Relaxed structures from a DFT study of CdS (F-43m); in tension along [100]

They can include metastable forms, forms that only their symmetry keeps from distorting, and reference structures, such as a clean host or a free molecule. Many lattices were held, and may come from another functional.

The crystal (CdS), relaxed in r2SCAN with its tensile strain held at 1% and its other strains free:
{"group": "I-4m2", "cell": {"a": 4.137, "c": 5.934}, "sites": [["Cd", "2a", 0, 0, 0], ["S", "2d", 0, 0.5, 0.75]]}

The crystal (CdS), relaxed in r2SCAN with its tensile strain held at 2.5% and its other strains free:
{"group": "I-4m2", "cell": {"a": 4.11, "c": 6.022}, "sites": [["Cd", "2a", 0, 0, 0], ["S", "2d", 0, 0.5, 0.75]]}

The crystal (CdS), relaxed in r2SCAN with its tensile strain held at 5% and its other strains free:
{"group": "I-4m2", "cell": {"a": 4.067, "c": 6.169}, "sites": [["Cd", "2a", 0, 0, 0], ["S", "2d", 0, 0.5, 0.75]]}

The crystal (CdS), relaxed in r2SCAN with its tensile strain held at 7.5% and its other strains free:
{"group": "I-4m2", "cell": {"a": 4.026, "c": 6.316}, "sites": [["Cd", "2a", 0, 0, 0], ["S", "2d", 0, 0.5, 0.75]]}

The crystal (CdS), relaxed in r2SCAN with its tensile strain held at 10% and its other strains free:
{"group": "I-4m2", "cell": {"a": 3.986, "c": 6.463}, "sites": [["Cd", "2a", 0, 0, 0], ["S", "2d", 0, 0.5, 0.75]]}

The crystal (CdS), relaxed in r2SCAN with its tensile strain held at 12.5% and its other strains free:
{"group": "I-4m2", "cell": {"a": 3.947, "c": 6.61}, "sites": [["Cd", "2a", 0, 0, 0], ["S", "2d", 0, 0.5, 0.75]]}

The crystal (CdS), relaxed in r2SCAN with its tensile strain held at 15% and its other strains free:
{"group": "I-4m2", "cell": {"a": 3.911, "c": 6.757}, "sites": [["Cd", "2a", 0, 0, 0], ["S", "2d", 0, 0.5, 0.75]]}

The crystal (CdS), relaxed in r2SCAN with its tensile strain held at 17.5% and its other strains free:
{"group": "I-4m2", "cell": {"a": 3.877, "c": 6.904}, "sites": [["Cd", "2a", 0, 0, 0], ["S", "2d", 0, 0.5, 0.75]]}

The crystal (CdS), relaxed in r2SCAN with its tensile strain held at 20% and its other strains free:
{"group": "I-4m2", "cell": {"a": 3.845, "c": 7.051}, "sites": [["Cd", "2a", 0, 0, 0], ["S", "2d", 0, 0.5, 0.75]]}

The crystal (CdS), relaxed in r2SCAN with its tensile strain held at 22.5% and its other strains free:
{"group": "I-4m2", "cell": {"a": 3.816, "c": 7.197}, "sites": [["Cd", "2a", 0, 0, 0], ["S", "2d", 0, 0.5, 0.75]]}

The crystal (CdS), relaxed in r2SCAN with its tensile strain held at 25% and its other strains free:
{"group": "I-4m2", "cell": {"a": 3.79, "c": 7.344}, "sites": [["Cd", "2a", 0, 0, 0], ["S", "2d", 0, 0.5, 0.75]]}

The crystal (CdS), relaxed in r2SCAN with its tensile strain held at 27.5% and its other strains free:
{"group": "I-4m2", "cell": {"a": 3.766, "c": 7.491}, "sites": [["Cd", "2a", 0, 0, 0], ["S", "2d", 0, 0.5, 0.75]]}

The crystal (CdS), relaxed in r2SCAN with its tensile strain held at 30% and its other strains free:
{"group": "I-4m2", "cell": {"a": 3.745, "c": 7.638}, "sites": [["Cd", "2a", 0, 0, 0], ["S", "2d", 0, 0.5, 0.75]]}

The crystal (CdS), relaxed in r2SCAN with its tensile strain held at 32.5% and its other strains free:
{"group": "I-4m2", "cell": {"a": 3.725, "c": 7.785}, "sites": [["Cd", "2a", 0, 0, 0], ["S", "2d", 0, 0.5, 0.75]]}

The crystal (CdS), relaxed in r2SCAN with its tensile strain held at 35% and its other strains free:
{"group": "I-4m2", "cell": {"a": 3.708, "c": 7.932}, "sites": [["Cd", "2a", 0, 0, 0], ["S", "2d", 0, 0.5, 0.75]]}

The crystal (CdS), relaxed in r2SCAN with its tensile strain held at 37.5% and its other strains free:
{"group": "I-4m2", "cell": {"a": 3.693, "c": 8.079}, "sites": [["Cd", "2a", 0, 0, 0], ["S", "2d", 0, 0.5, 0.75]]}

The crystal (CdS), relaxed in r2SCAN with its tensile strain held at 40% and its other strains free:
{"group": "I-4m2", "cell": {"a": 3.679, "c": 8.226}, "sites": [["Cd", "2a", 0, 0, 0], ["S", "2d", 0, 0.5, 0.75]]}

The crystal (CdS), relaxed in r2SCAN with its tensile strain held at 42.5% and its other strains free:
{"group": "I-4m2", "cell": {"a": 3.665, "c": 8.372}, "sites": [["Cd", "2a", 0, 0, 0], ["S", "2d", 0, 0.5, 0.75]]}

The crystal (CdS), relaxed in r2SCAN with its tensile strain held at 45% and its other strains free:
{"group": "I-4m2", "cell": {"a": 3.652, "c": 8.519}, "sites": [["Cd", "2a", 0, 0, 0], ["S", "2d", 0, 0.5, 0.75]]}

The crystal (CdS), relaxed in r2SCAN with its tensile strain held at 47.5% and its other strains free:
{"group": "I-4m2", "cell": {"a": 3.638, "c": 8.666}, "sites": [["Cd", "2a", 0, 0, 0], ["S", "2d", 0, 0.5, 0.75]]}

The crystal (CdS), relaxed in r2SCAN with its tensile strain held at 50% and its other strains free:
{"group": "I-4m2", "cell": {"a": 3.62, "c": 8.813}, "sites": [["Cd", "2a", 0, 0, 0], ["S", "2d", 0, 0.5, 0.75]]}

The crystal (CdS), relaxed in r2SCAN with its tensile strain held at 55% and its other strains free:
{"group": "I-4m2", "cell": {"a": 3.56, "c": 9.107}, "sites": [["Cd", "2a", 0, 0, 0], ["S", "2d", 0, 0.5, 0.75]]}

The crystal (CdS), relaxed in r2SCAN with its tensile strain held at 57.5% and its other strains free:
{"group": "I-4m2", "cell": {"a": 3.464, "c": 9.254}, "sites": [["Cd", "2a", 0, 0, 0], ["S", "2d", 0, 0.5, 0.75]]}

The crystal (CdS), relaxed in r2SCAN with its tensile strain held at 52.5% and its other strains free:
{"group": "I-4m2", "cell": {"a": 3.59, "c": 8.96}, "sites": [["Cd", "2a", 0, 0, 0], ["S", "2d", 0, 0.5, 0.75]]}

The crystal (CdS), relaxed in PBEsol with its tensile strain held at 1% and its other strains free:
{"group": "I-4m2", "cell": {"a": 4.102, "c": 5.884}, "sites": [["Cd", "2a", 0, 0, 0], ["S", "2d", 0, 0.5, 0.75]]}

The crystal (CdS), relaxed in PBEsol with its tensile strain held at 2.5% and its other strains free:
{"group": "I-4m2", "cell": {"a": 4.076, "c": 5.971}, "sites": [["Cd", "2a", 0, 0, 0], ["S", "2d", 0, 0.5, 0.75]]}

The crystal (CdS), relaxed in PBEsol with its tensile strain held at 5% and its other strains free:
{"group": "I-4m2", "cell": {"a": 4.033, "c": 6.117}, "sites": [["Cd", "2a", 0, 0, 0], ["S", "2d", 0, 0.5, 0.75]]}

The crystal (CdS), relaxed in PBEsol with its tensile strain held at 7.5% and its other strains free:
{"group": "I-4m2", "cell": {"a": 3.992, "c": 6.262}, "sites": [["Cd", "2a", 0, 0, 0], ["S", "2d", 0, 0.5, 0.75]]}

The crystal (CdS), relaxed in PBEsol with its tensile strain held at 10% and its other strains free:
{"group": "I-4m2", "cell": {"a": 3.952, "c": 6.408}, "sites": [["Cd", "2a", 0, 0, 0], ["S", "2d", 0, 0.5, 0.75]]}

The crystal (CdS), relaxed in PBEsol with its tensile strain held at 12.5% and its other strains free:
{"group": "I-4m2", "cell": {"a": 3.913, "c": 6.554}, "sites": [["Cd", "2a", 0, 0, 0], ["S", "2d", 0, 0.5, 0.75]]}

The crystal (CdS), relaxed in PBEsol with its tensile strain held at 15% and its other strains free:
{"group": "I-4m2", "cell": {"a": 3.876, "c": 6.699}, "sites": [["Cd", "2a", 0, 0, 0], ["S", "2d", 0, 0.5, 0.75]]}

The crystal (CdS), relaxed in PBEsol with its tensile strain held at 17.5% and its other strains free:
{"group": "I-4m2", "cell": {"a": 3.841, "c": 6.845}, "sites": [["Cd", "2a", 0, 0, 0], ["S", "2d", 0, 0.5, 0.75]]}

The crystal (CdS), relaxed in PBEsol with its tensile strain held at 20% and its other strains free:
{"group": "I-4m2", "cell": {"a": 3.809, "c": 6.99}, "sites": [["Cd", "2a", 0, 0, 0], ["S", "2d", 0, 0.5, 0.75]]}

The crystal (CdS), relaxed in PBEsol with its tensile strain held at 22.5% and its other strains free:
{"group": "I-4m2", "cell": {"a": 3.779, "c": 7.136}, "sites": [["Cd", "2a", 0, 0, 0], ["S", "2d", 0, 0.5, 0.75]]}

The crystal (CdS), relaxed in PBEsol with its tensile strain held at 25% and its other strains free:
{"group": "I-4m2", "cell": {"a": 3.751, "c": 7.282}, "sites": [["Cd", "2a", 0, 0, 0], ["S", "2d", 0, 0.5, 0.75]]}

The crystal (CdS), relaxed in PBEsol with its tensile strain held at 27.5% and its other strains free:
{"group": "I-4m2", "cell": {"a": 3.725, "c": 7.427}, "sites": [["Cd", "2a", 0, 0, 0], ["S", "2d", 0, 0.5, 0.75]]}

The crystal (CdS), relaxed in PBEsol with its tensile strain held at 30% and its other strains free:
{"group": "I-4m2", "cell": {"a": 3.702, "c": 7.573}, "sites": [["Cd", "2a", 0, 0, 0], ["S", "2d", 0, 0.5, 0.75]]}

The crystal (CdS), relaxed in PBEsol with its tensile strain held at 32.5% and its other strains free:
{"group": "I-4m2", "cell": {"a": 3.68, "c": 7.719}, "sites": [["Cd", "2a", 0, 0, 0], ["S", "2d", 0, 0.5, 0.75]]}

The crystal (CdS), relaxed in PBEsol with its tensile strain held at 35% and its other strains free:
{"group": "I-4m2", "cell": {"a": 3.661, "c": 7.864}, "sites": [["Cd", "2a", 0, 0, 0], ["S", "2d", 0, 0.5, 0.75]]}

The crystal (CdS), relaxed in PBEsol with its tensile strain held at 37.5% and its other strains free:
{"group": "I-4m2", "cell": {"a": 3.642, "c": 8.01}, "sites": [["Cd", "2a", 0, 0, 0], ["S", "2d", 0, 0.5, 0.75]]}

The crystal (CdS), relaxed in PBEsol with its tensile strain held at 40% and its other strains free:
{"group": "I-4m2", "cell": {"a": 3.624, "c": 8.156}, "sites": [["Cd", "2a", 0, 0, 0], ["S", "2d", 0, 0.5, 0.75]]}

The crystal (CdS), relaxed in PBEsol with its tensile strain held at 42.5% and its other strains free:
{"group": "I-4m2", "cell": {"a": 3.607, "c": 8.301}, "sites": [["Cd", "2a", 0, 0, 0], ["S", "2d", 0, 0.5, 0.75]]}

The crystal (CdS), relaxed in PBEsol with its tensile strain held at 45% and its other strains free:
{"group": "I-4m2", "cell": {"a": 3.587, "c": 8.447}, "sites": [["Cd", "2a", 0, 0, 0], ["S", "2d", 0, 0.5, 0.75]]}

The crystal (CdS), relaxed in PBEsol with its tensile strain held at 50% and its other strains free:
{"group": "I-4m2", "cell": {"a": 3.516, "c": 8.738}, "sites": [["Cd", "2a", 0, 0, 0], ["S", "2d", 0, 0.5, 0.75]]}

The crystal (CdS), relaxed in PBEsol with its tensile strain held at 52.5% and its other strains free:
{"group": "I-4m2", "cell": {"a": 3.436, "c": 8.884}, "sites": [["Cd", "2a", 0, 0, 0], ["S", "2d", 0, 0.5, 0.75]]}

The crystal (CdS), relaxed in PBEsol with its tensile strain held at 47.5% and its other strains free:
{"group": "I-4m2", "cell": {"a": 3.556, "c": 8.592}, "sites": [["Cd", "2a", 0, 0, 0], ["S", "2d", 0, 0.5, 0.75]]}

The crystal (CdS), relaxed in RPBE with its tensile strain held at 1% and its other strains free:
{"group": "I-4m2", "cell": {"a": 4.231, "c": 6.068}, "sites": [["Cd", "2a", 0, 0, 0], ["S", "2d", 0, 0.5, 0.75]]}

The crystal (CdS), relaxed in RPBE with its tensile strain held at 2.5% and its other strains free:
{"group": "I-4m2", "cell": {"a": 4.206, "c": 6.158}, "sites": [["Cd", "2a", 0, 0, 0], ["S", "2d", 0, 0.5, 0.75]]}

The crystal (CdS), relaxed in RPBE with its tensile strain held at 5% and its other strains free:
{"group": "I-4m2", "cell": {"a": 4.165, "c": 6.308}, "sites": [["Cd", "2a", 0, 0, 0], ["S", "2d", 0, 0.5, 0.75]]}

The crystal (CdS), relaxed in RPBE with its tensile strain held at 7.5% and its other strains free:
{"group": "I-4m2", "cell": {"a": 4.126, "c": 6.458}, "sites": [["Cd", "2a", 0, 0, 0], ["S", "2d", 0, 0.5, 0.75]]}

The crystal (CdS), relaxed in RPBE with its tensile strain held at 10% and its other strains free:
{"group": "I-4m2", "cell": {"a": 4.089, "c": 6.609}, "sites": [["Cd", "2a", 0, 0, 0], ["S", "2d", 0, 0.5, 0.75]]}

The crystal (CdS), relaxed in RPBE with its tensile strain held at 12.5% and its other strains free:
{"group": "I-4m2", "cell": {"a": 4.054, "c": 6.759}, "sites": [["Cd", "2a", 0, 0, 0], ["S", "2d", 0, 0.5, 0.75]]}

The crystal (CdS), relaxed in RPBE with its tensile strain held at 15% and its other strains free:
{"group": "I-4m2", "cell": {"a": 4.02, "c": 6.909}, "sites": [["Cd", "2a", 0, 0, 0], ["S", "2d", 0, 0.5, 0.75]]}

The crystal (CdS), relaxed in RPBE with its tensile strain held at 17.5% and its other strains free:
{"group": "I-4m2", "cell": {"a": 3.989, "c": 7.059}, "sites": [["Cd", "2a", 0, 0, 0], ["S", "2d", 0, 0.5, 0.75]]}

The crystal (CdS), relaxed in RPBE with its tensile strain held at 20% and its other strains free:
{"group": "I-4m2", "cell": {"a": 3.962, "c": 7.209}, "sites": [["Cd", "2a", 0, 0, 0], ["S", "2d", 0, 0.5, 0.75]]}

The crystal (CdS), relaxed in RPBE with its tensile strain held at 22.5% and its other strains free:
{"group": "I-4m2", "cell": {"a": 3.936, "c": 7.36}, "sites": [["Cd", "2a", 0, 0, 0], ["S", "2d", 0, 0.5, 0.75]]}

The crystal (CdS), relaxed in RPBE with its tensile strain held at 25% and its other strains free:
{"group": "I-4m2", "cell": {"a": 3.913, "c": 7.51}, "sites": [["Cd", "2a", 0, 0, 0], ["S", "2d", 0, 0.5, 0.75]]}

The crystal (CdS), relaxed in RPBE with its tensile strain held at 27.5% and its other strains free:
{"group": "I-4m2", "cell": {"a": 3.892, "c": 7.66}, "sites": [["Cd", "2a", 0, 0, 0], ["S", "2d", 0, 0.5, 0.75]]}

The crystal (CdS), relaxed in RPBE with its tensile strain held at 30% and its other strains free:
{"group": "I-4m2", "cell": {"a": 3.874, "c": 7.81}, "sites": [["Cd", "2a", 0, 0, 0], ["S", "2d", 0, 0.5, 0.75]]}

The crystal (CdS), relaxed in RPBE with its tensile strain held at 32.5% and its other strains free:
{"group": "I-4m2", "cell": {"a": 3.858, "c": 7.96}, "sites": [["Cd", "2a", 0, 0, 0], ["S", "2d", 0, 0.5, 0.75]]}

The crystal (CdS), relaxed in RPBE with its tensile strain held at 35% and its other strains free:
{"group": "I-4m2", "cell": {"a": 3.844, "c": 8.111}, "sites": [["Cd", "2a", 0, 0, 0], ["S", "2d", 0, 0.5, 0.75]]}

The crystal (CdS), relaxed in RPBE with its tensile strain held at 37.5% and its other strains free:
{"group": "I-4m2", "cell": {"a": 3.832, "c": 8.261}, "sites": [["Cd", "2a", 0, 0, 0], ["S", "2d", 0, 0.5, 0.75]]}

The crystal (CdS), relaxed in RPBE with its tensile strain held at 40% and its other strains free:
{"group": "I-4m2", "cell": {"a": 3.821, "c": 8.411}, "sites": [["Cd", "2a", 0, 0, 0], ["S", "2d", 0, 0.5, 0.75]]}

The crystal (CdS), relaxed in RPBE with its tensile strain held at 42.5% and its other strains free:
{"group": "I-4m2", "cell": {"a": 3.811, "c": 8.561}, "sites": [["Cd", "2a", 0, 0, 0], ["S", "2d", 0, 0.5, 0.75]]}

The crystal (CdS), relaxed in RPBE with its tensile strain held at 45% and its other strains free:
{"group": "I-4m2", "cell": {"a": 3.802, "c": 8.711}, "sites": [["Cd", "2a", 0, 0, 0], ["S", "2d", 0, 0.5, 0.75]]}

The crystal (CdS), relaxed in RPBE with its tensile strain held at 47.5% and its other strains free:
{"group": "I-4m2", "cell": {"a": 3.792, "c": 8.862}, "sites": [["Cd", "2a", 0, 0, 0], ["S", "2d", 0, 0.5, 0.75]]}

The crystal (CdS), relaxed in RPBE with its tensile strain held at 50% and its other strains free:
{"group": "I-4m2", "cell": {"a": 3.779, "c": 9.012}, "sites": [["Cd", "2a", 0, 0, 0], ["S", "2d", 0, 0.5, 0.75]]}

The crystal (CdS), relaxed in RPBE with its tensile strain held at 55% and its other strains free:
{"group": "I-4m2", "cell": {"a": 3.737, "c": 9.312}, "sites": [["Cd", "2a", 0, 0, 0], ["S", "2d", 0, 0.5, 0.75]]}

The crystal (CdS), relaxed in RPBE with its tensile strain held at 57.5% and its other strains free:
{"group": "I-4m2", "cell": {"a": 3.698, "c": 9.462}, "sites": [["Cd", "2a", 0, 0, 0], ["S", "2d", 0, 0.5, 0.75]]}

The crystal (CdS), relaxed in RPBE with its tensile strain held at 52.5% and its other strains free:
{"group": "I-4m2", "cell": {"a": 3.757, "c": 9.162}, "sites": [["Cd", "2a", 0, 0, 0], ["S", "2d", 0, 0.5, 0.75]]}
